First-principles data

Compound, Case, Theory, Remark, Result
bare (111) face of copper, "reaction [C6H5N]H* + Ru(EtCp)(NC4H4) → [C6H5N]Ru(NC4H4)* + EtCpH (Ru(EtCp)(NC4H4) = (ethylcyclopentadienyl)(pyrrolyl)ruthenium) at a full inhibitor layer of aniline (bound by aniline → C6H6N* + ½ H2; 5.4 per nm²), less one molecule per cell,, 10 Pa gas pressure, 1.48 nm² cell", transition-state theory on r2SCAN+rVV10, "not checked against measurements; a lower path may exist; from a constrained structure, not a true saddle; with estimated vibrations", "log10 of the first-order pre-exponential factor for reaction of the adsorbed species in s⁻¹ at 250 °C 13.4; lg(k/s⁻¹) for the reaction starting from the adsorbed state, 250 °C -42.6"
bare (110) face of tungsten, "reaction [C5H14NSi]* + ZrCp(NMe2)3 → NMe2* + [C5H14NSi]Zr(C5H5)(NMe2)2* (ZrCp(NMe2)3 = (cyclopentadienyl)tris(dimethylamido)zirconium) at a full inhibitor layer of (dimethylamino)trimethylsilane (bound by SiMe3(NMe2) → SiC5H14N* + ½ H2; 2.0 per nm²), 10 Pa gas pressure, 1.48 nm² cell", transition-state theory on r2SCAN+rVV10, "not checked against measurements; from a constrained structure, not a true saddle; with estimated vibrations", "log10 of the first-order pre-exponential factor for reaction of the adsorbed species in s⁻¹ at 250 °C 8.0; lg(k/s⁻¹) for the reaction starting from the adsorbed state, 250 °C -20.6"
"OH-covered m-HfO2(-111) (terminal hydroxyls: 2.3 nm⁻², bridging hydroxyls: 2.3 nm⁻²)", "reaction O-[C3H9Si]* + HfCl4 → O-HfCl3* + [C3H9Si]Cl at a full inhibitor layer of (dimethylamino)trimethylsilane (bound by SiMe3(NMe2) + H* → SiC3H9* + C2H7N; 3.1 per nm²), less one molecule per cell,, 10 Pa gas pressure, 1.31 nm² cell", transition-state theory on r2SCAN+rVV10, not checked against measurements; the reference layer relaxed to a lower form; with estimated vibrations, "log10 of the first-order pre-exponential factor for reaction of the adsorbed species in s⁻¹ at 250 °C 13.1; lg(k/s⁻¹) for the reaction starting from the adsorbed state, 250 °C -1.3"
clean TiN(100), "reaction [C2H5S]* + Mo(CO)6 → [C2H5S]Mo(CO)5* + CO at a full inhibitor layer of diethyl sulfide (bound by Et2S → C2H5S* + C2H5*; 2.2 per nm²), 10 Pa gas pressure, 1.78 nm² cell", transition-state theory on r2SCAN+rVV10, not checked against measurements; an unconfirmed saddle; with estimated vibrations, log10 of the first-order pre-exponential factor for reaction of the adsorbed species in s⁻¹ at 250 °C 13.1
(0001)-oriented Ru with a (2×2) superstructure of hcp-bound O (one O per four surface Ru atoms), "reaction [C6H6N]H* + Ru(EtCp)2 → [C6H6N]Ru(EtCp)* + EtCpH (Ru(EtCp)2 = bis(ethylcyclopentadienyl)ruthenium) at a full inhibitor layer of aniline (bound by aniline → C6H6N* + ½ H2; 4.0 per nm²), 10 Pa gas pressure, 1.76 nm² cell", transition-state theory on r2SCAN+rVV10, "not checked against measurements; from a constrained structure, not a true saddle; with estimated vibrations", "log10 of the first-order pre-exponential factor for reaction of the adsorbed species in s⁻¹ at 250 °C 14.1; lg(k/s⁻¹) for the reaction starting from the adsorbed state, 250 °C -36.7"
"Mo(110), with half a layer of O in threefold hollows (2×1)", "reaction MoCl5 → MoCl4* + Cl* at a full inhibitor layer of butanethiol (bound by BuSH → C4H9S* + ½ H2; 5.0 per nm²), 1.82 nm² cell, gas at 10 Pa", transition-state theory on r2SCAN+rVV10, "not checked against measurements; each molecule is taken to wait as the bound ion; from a constrained structure, not a true saddle; the adsorbed precursor is ionized, so this holds only at about one per cell; with estimated vibrations", "log10 of the first-order pre-exponential factor for reaction of the adsorbed species in s⁻¹ at 400 °C 12.3; lg(k/s⁻¹) for the reaction starting from the adsorbed state, 400 °C -6.9"
α-cristobalite SiO2(101) with 4.9 NH2 per nm², "reaction N-H* + MoOCl4 → N-MoCl4(OH)*, 1.63 nm² cell, gas at 10 Pa", transition-state theory on r2SCAN+rVV10, "this method missed its lab check on sticking probabilities; other bonds change too; the saddle may be that of another motion; the slab has a lower form; the surface is metastable, as it has a lower form; with estimated vibrations", "log10 of the first-order pre-exponential factor for reaction of the adsorbed species in s⁻¹ at 250 °C 12.2; lg(k/s⁻¹) for the reaction starting from the adsorbed state, 250 °C -2.1"
"amorphous WO3 surface bearing 4.1 OH groups per square nanometer, a model of the native oxide on W metal", "reaction O-H* + Ru(EtCp)2 → O-Ru(EtCp)* + EtCpH (Ru(EtCp)2 = bis(ethylcyclopentadienyl)ruthenium) at a full inhibitor layer of 3-hexyne (bound by hexyne + H* → C6H11*; 2.7 per nm²), 10 Pa gas pressure, 1.46 nm² cell", transition-state theory on r2SCAN+rVV10, "not checked against measurements; a higher saddle may lie on the way; a surface atom is drawn up, over an unknown barrier; an unconfirmed saddle; one patch of a glass that a learned potential made; with estimated vibrations", log10 of the first-order pre-exponential factor for reaction of the adsorbed species in s⁻¹ at 250 °C 13.2
w-CoO(0001) with a bridging OH density of 5.7 × 10¹⁴ cm⁻² (Co native oxide model), "reaction C6H11* + H2O → C6H12O + H* at a full inhibitor layer of 3-hexyne (bound by hexyne + H* → C6H11*; 2.8 per nm²), 10 Pa gas pressure, 1.40 nm² cell", transition-state theory on r2SCAN+rVV10, this method missed its lab check on layers' densities and losses; a higher saddle may lie on the way; a lower path may exist; includes a rearrangement of the surface; with estimated vibrations, "log10 of the first-order pre-exponential factor for reaction of the adsorbed species in s⁻¹ at 250 °C 13.4; lg(k/s⁻¹) for the reaction starting from the adsorbed state, 250 °C -6.9"
(2×1)-reconstructed Si(100) with each dimer capped by one NH2 and one H (NH2 groups all on the same side of the row), "reaction [C4H9S]* + MoCl5 → Cl* + [C4H9S]MoCl4 at a full inhibitor layer of butanethiol (bound by BuSH + NH2* → C4H9S* + NH3; 3.4 per nm²), 10 Pa gas pressure, 1.18 nm² cell", transition-state theory on r2SCAN+rVV10, not checked against measurements; with estimated vibrations, "log10 of the first-order pre-exponential factor for reaction of the adsorbed species in s⁻¹ at 400 °C 10.6; lg(k/s⁻¹) for the reaction starting from the adsorbed state, 400 °C 2.2"